{"formula": "LaAu2", "sg": "P6/mmm", "xc": "r2SCAN", "density of states at the Fermi level [per eV per atom]": 0.72}
{"formula": "CaAc2ZrO6", "sg": "P21/c, no. 14", "xc": "r2SCAN", "ΔE_hull [meV atom⁻¹]": 0.0, "cohesive energy [eV/atom]": 6.83, "mass density [g/cm³]": 7.40, "formation energy with SOC [eV/atom]": -3.642}
{"formula": "NiPt4Zn3", "sg": "I4/mmm, no. 139", "xc": "r2SCAN", "density of states at the Fermi level [per eV per atom]": 0.32}
{"formula": "G-phase Nb6Fe16Si7", "sg": "Fm-3m", "xc": "r2SCAN", "Nb 4d contribution to N(E_F) in states per eV per Nb atom": 0.63, "Fe 3d contribution to N(E_F) in states per eV per Fe atom": 0.68, "Si 3p contribution to N(E_F) in states per eV per Si atom": 0.14}
{"formula": "KCuThSe2S", "sg": "Cmcm, no. 63", "xc": "r2SCAN+rVV10 shifted to the HSE06 gap", "index of refraction along a at a wavelength of 589 nm": 2.68, "index of refraction along b at a wavelength of 589 nm": 2.44, "refractive index along the c axis at 589 nm": 2.66}
{"formula": "SrI2", "sg": "Pnma, no. 62", "xc": "r2SCAN+rVV10", "⟨q_Bader⟩(Sr) [e]": 1.56, "⟨q_Bader⟩(I) [e]": -0.78}
{"formula": "RbSiS3", "sg": "P-1", "xc": "r2SCAN + spin-orbit coupling", "valence-band spin splitting [meV]": 0.00, "spin-splitting parameter α of the valence band [eV Å]": 0.00, "conduction-band spin splitting [meV]": 0.00, "SOC-induced spin-splitting parameter α (conduction band) [eV Å]": 0.00}
{"formula": "MgTa5Ir6", "sg": "Immm, no. 71", "xc": "r2SCAN", "elastic tensor component C44 [GPa]": 163, "elastic tensor component C55 [GPa]": 169, "elastic tensor component C66 [GPa]": 132}
{"formula": "Cs2TeS2", "sg": "Cmc21, no. 36", "xc": "r2SCAN + spin-orbit coupling", "valence-band spin splitting [meV]": 0.00, "conduction-band spin splitting [meV]": 21}
{"formula": "Ba4Zn", "sg": "Pm-3m, no. 221", "xc": "r2SCAN", "volume-specific absorption cross-section σ_abs/V of a small sphere in H₂O (400–700 nm) [μm²/μm³]": 59, "volume-specific absorption cross-section σ_abs/V of a small sphere in H₂O (700–1350 nm) [μm²/μm³]": 9.9}
{"formula": "La2CoGaC", "sg": "P4/mmm, no. 123", "xc": "r2SCAN", "volume-specific absorption cross-section σ_abs/V of a small sphere in H₂O (400–700 nm) [μm²/μm³]": 21, "volume-specific absorption cross-section σ_abs/V of a small sphere in H₂O (700–1350 nm) [μm²/μm³]": 5.5}
{"formula": "MgSO4·5H2O", "sg": "P-1, no. 2", "xc": "r2SCAN+rVV10", "electron effective mass m* [m₀]": 0.53}